Computed values

compound  symmetry  functional  result
Co₃TeO₆  R3  r2SCAN+U  me* (∥ ab) 0.41 m_0; me* along c 0.45 m_0
Tb7PtI12  R-3  r2SCAN+rVV10  me* (∥ ab) 0.94 m_0; me* along c 0.73 m_0
CrV5O12  C2  r2SCAN+U  me*[010] 1.1 m_0; me* at 3° from a 1.2 m_0; effective mass of electrons at an angle of 3° to the normal of the ab plane 6.2 m_0
CuZn2SbSe4  I-42m  r2SCAN+rVV10  me* (∥ ab) 0.48 m_0; me* along c 5.0 m_0
C₁₁H₈Br₃O₇Re  P1̄  r2SCAN+rVV10  effective mass of electrons at an angle of 17° to the normal of the (100) plane 12 m_0; electron effective mass at 17° from [11̄1̄] 30 m_0
LaMnFeO₅  Pbam  r2SCAN+U  me* along c 2.1 m_0; electron effective mass along the a axis 2.9 m_0; me*[010] 8.6 m_0
Li₈P₂Se  Immm  DFT (r2SCAN)  electron effective mass along the a axis 0.41 m_0; me*[010] 0.42 m_0; me* along c 0.48 m_0
MgZn2TeO6  C2/c  DFT (r2SCAN)  effective mass of electrons at an angle of 10° to the normal of the (100) plane 0.32 m_0; me*[010] 0.35 m_0; electron effective mass along a direction 10° from [001] 0.42 m_0